With r2SCAN+rVV10, we obtain for an isolated slab with 4 metal-atom layers built from bulk non-polar Pbcn ZrO₂ in the (010) orientation (indexed on a 5.0 × 5.6 × 5.2 Å cell, bare) (remark: not checked against measurements; the Pbcn crystal isn't quite a minimum; it may have no barrier to the lower form; only metastable; the k-mesh can miss a band edge) an ionisation energy I (mean of top and bottom faces) of 4.57 eV, an electron affinity averaged over both surfaces of 1.33 eV and a calculated energy band gap (counting any surface states) of 3.25 eV. With one-shot HSE06 on r2SCAN+rVV10 orbitals and geometries, we obtain for a freestanding Hf₀.₅Zr₀.₅O₂ membrane with (100) faces and 6 cation layers, derived from the antipolar orthorhombic Pbca polymorph (indexed on a 10.0 × 5.2 × 5.1 Å cell, Hf and Zr in alternate planes, in-plane lattice relaxed, with areas as cut, bare) (remark: this method missed its lab check; the k-mesh can miss a band edge) an ionisation energy I from bulk E_v (mean of top and bottom faces) of 8.70 eV. With r2SCAN+rVV10, we obtain for a Pbcn TiO₂ (100) slab model (α-PbO₂ prototype, 6 cation layers, no substrate) (indexed on a 4.5 × 5.5 × 4.9 Å cell, bare) (remark: the same calculation in HSE06 missed its lab check; the k-mesh can miss a band edge) an ionisation energy I from bulk E_v (mean of top and bottom faces) of 8.17 eV. Calculations on a free-standing (001) film of 8 cation layers cut from tetragonal (P42/nmc) HfO2 (indexed on a 3.6 × 3.6 × 5.2 Å cell, bare) with one-shot HSE06 on r2SCAN+rVV10 orbitals and geometries (remark: this method missed its lab check; the k-mesh can miss a band edge) yield an ionisation energy I from bulk E_v (mean of top and bottom faces) of 9.07 eV. With r2SCAN+rVV10, we obtain for a cubic GaN (100) slab model (rock salt, Fm-3m, 8 cation layers, no substrate) (bare) (remark: not checked against measurements; the k-mesh can miss a band edge) an ionisation energy I (mean of top and bottom faces) of 4.82 eV, an electron affinity averaged over both surfaces of 4.23 eV and a calculated energy band gap (counting any surface states) of 0.59 eV. With r2SCAN+rVV10, we obtain for a free-standing (110) film of 7 cation layers cut from zinc blende (F-43m) AlN (indexed on a 4.4 × 4.4 × 4.4 Å cell, bare) (remark: not checked against measurements; the k-mesh can miss a band edge) an ionisation energy I (mean of top and bottom faces) of 5.78 eV, an electron affinity averaged over both surfaces of 2.72 eV and a calculated energy band gap (counting any surface states) of 3.06 eV. With r2SCAN+rVV10, we obtain for a free-standing (101) film of 6 cation layers cut from tetragonal (P42/nmc) HfO2 (indexed on a 3.6 × 3.6 × 5.2 Å cell, bare, doped with 2 In for Hf and 1 O vacancy per 45 Å² cell, dopants in the middle layers) (remark: not checked against measurements; the doped film is only metastable; the k-mesh can miss a band edge) an IE (higher-E_vac face) of 7.15 eV, a lower of the two faces' vacuum levels minus the valence band edge energy of 6.48 eV, an electron affinity χ on the side with the higher vacuum level of 3.53 eV, an electron affinity χ at the face with the lower vacuum level of 2.86 eV and a calculated energy band gap (counting any surface states) of 3.62 eV.